Computed values

When gaseous MoF4(NH2)⁻ (triplet, anion of: amidotetrafluoromolybdenum) is calculated with ωB97X-D3(BJ), the shortest Mo-F distance (center to ligand) is 1.897 Å, the longest Mo-F distance (center to ligand) is 1.994 Å, the Mo-N distance is 1.912 Å, the smallest F-Mo-F angle is 91 degrees, the largest F-Mo-F angle is 177 degrees and the smallest F-Mo-N angle is 89 degrees.
We ran ωB97X-D3(BJ) on gaseous MoF5(SH)⁺ (doublet, rearranged, cation of: pentafluoro(sulfanyl)molybdenum) and found that its shortest Mo-F distance is 1.776 Å and its Mo-S distance is 2.617 Å.
When gaseous MoF4(OH) (name: tetrafluoro(hydroxo)molybdenum) is calculated with ωB97X-D3(BJ), the shortest Mo-F distance (center to ligand) is 1.810 Å, the longest Mo-F distance (center to ligand) is 1.887 Å, the Mo-O distance is 1.834 Å, the smallest F-Mo-F angle is 90 degrees, the largest F-Mo-F angle is 179 degrees and the smallest F-Mo-O angle is 87 degrees.
We ran PBE0-D3(BJ) on gaseous [MoF5]2 (remark: a ground state's spin is unsure) and found that its shortest Mo-F distance (centre to ligand) is 1.802 Å, its longest Mo-F distance (centre to ligand) is 2.083 Å, its intrinsic atomic orbital charge on the central Mo is 2.14 e, its Bader charge on the central Mo is 2.94 e and its distance between the two central atoms is 3.304 Å.